We ran LDA on hexagonal SrSi4O9 (space group P-6c2) and found that its reflectivity at 58.4 nm (TDDFT) is 10.2 %, its reflectivity at 30.4 nm (TDDFT) is 1.03 %, its TD-DFT optical penetration depth δp at λ = 58.4 nm is 7.2 nm and its TD-DFT optical penetration depth δp at λ = 30.4 nm is 21.5 nm.